First-principles data

HSE06 on r²SCAN geometries run on amorphous In-Ga-Zn oxide (In:Ga:Zn = 1:1:4), Ga atom (neighbours O at 1.89, 1.90, 1.94, 1.98 and 2.08 Å; nearest metal Zn at 3.20 Å; 2.57 Å from the defect) at interstitial H (charge +1; as a hydroxyl; nearest metals Zn at 2.3 Å, Ga at 2.4 Å, Zn at 2.5 Å, Ga at 2.6 Å and Zn at 3.1 Å) (remark: such values missed their lab check; a learned potential made the glass; includes a lasting rearrangement of the glass; the sign means little, as η is near 1) finished: ⁷¹Ga C_Q = -8.0 MHz, electric field gradient asymmetry parameter = 0.90
ωB97X-D3(BJ) run on bimolecular gas-phase abstraction step SiCl3 + ReF6 → SiCl3F + ReF5 finished: q_Hirshfeld(Re) in product 1 = 0.89 e, r(Si–F) for the bond formed in the second product = 1.58 angstrom, Mayer bond order (MBO) of the newly formed Si–F bond in the second product = 1.18, net charge on Si in the second product from Hirshfeld population analysis = 0.42 e
PBEsol ΔSCF on r²SCAN+rVV10 geometries run on structurally distorted (100)-oriented cubic TaN with a bare surface, Pt atom (bonded to 4 C, and to Ta of the surface) of intact adsorbed Pt(MeCp)Me3, adsorbate coverage of 0.65 per nm² (remark: not checked against measurements; the thin slab distorts; the surface is metastable, as it has a lower form; partly dissociated, with a bond stretched by over 18%; the slab is probably too thin, so it may be 0.4 eV off; less sure for a transition metal in a compound) finished: core-level Pt 4f7/2 binding-energy shift (relative to Pt bonded to 8 C in gaseous Pt(MeCp)Me3, after adding the adsorbate-free surface's work function) = -2.47 eV
PBEsol on HSE06 geometries run on diamond cubic Si (space group Fd-3m), Au on Si's site next to interstitial vanadium (V, which isn't a vacancy), charge -1, spin 3/2, about C3v symmetry, nucleus: Si with 3 Si at 2.34 to 2.35 Å, 1 Au at 2.46 Å and 1 V at 2.72 Å, 2.72 Å from the atom with the most spin, mean of 3 alike (remark: sensitive to the k-mesh) finished: integrated spin magnetization in the atom's Voronoi volume = 0.030 electrons
harmonic transition-state theory on optB88-vdW//rev-vdW-DF2 run on reaction Ru(PhEt)(chd)* → Ru(chd)* + PhEt* on Ru(0001) precovered with 7.5 O per nm², 1.59 nm² cell, PhEt: ethylbenzene, chd: 1,3-cyclohexadiene (remark: the same calculation in rev-vdW-DF2 missed its lab check on clean surfaces' barriers; may be too fast, as any rise to the separated fragments isn't counted) finished: decadic logarithm of the forward rate coefficient in s⁻¹ at 200 °C = 0.8, decadic logarithm of the forward rate coefficient in s⁻¹ at 300 °C = 3.2, decadic logarithm of the forward rate coefficient in s⁻¹ at 400 °C = 4.8
r²SCAN run on amorphous In-Ga-Zn oxide (In:Ga:Zn = 1:1:2), Zn atom (bonded to 4 O; 3.65 Å from the defect) at an O vacancy with one H 2.4 Å away (charge -1; as H on metal; the missing O was bonded to 1 In, 1 Ga and 2 Zn; the metals nearest to the vacant site are Zn at 1.5 Å, Zn at 1.6 Å, In at 2.0 Å, Ga at 3.0 Å and Ga at 3.6 Å) (remark: not checked against measurements; a learned potential made the glass; it may ionize in a larger cell; metals trap two of the electrons, and in HSE06 such forms are almost never as stable as charge +1; includes a lasting rearrangement of the glass; without the cell's charged background, about 0.2 eV higher per unit of positive charge; with the core hole its sign may differ) finished: ΔE_B(Zn 1s, initial state) with respect to the pristine-film Zn average = -0.41 eV, Zn 1s binding energy shift in the initial-state approximation, relative to the same atom without the defect = 0.07 eV
r²SCAN run on vacancy-compensated La-doped HfO2 (monoclinic, P21/c) with 6.25% La on cation sites and 1.56% vacancies on O sites, in-plane cell vectors of the polar phase's (111) plane scaled by +2% biaxial strain, own orientation of lowest energy, one special quasi-random Hf30La2O63 cell (remark: not checked against measurements) finished: energy relative to the polar orthorhombic Pca2_1 film = -6.9 meV per formula unit
rev-vdW-DF2//r²SCAN+rVV10 run on adsorbate-free InP(110), etch step *PH2 + *PH → *P + PH3(g) (PH3 forming from PH2 and a neighbouring PH; once the site has reacted with 3 HF), simulation cell with a 1.47 nm² cross-section parallel to the surface (remark: not checked against measurements; a better way to the gas may need less; the reference surface relaxed to a lower form) finished: energy to desorb the gaseous product = 0.88 eV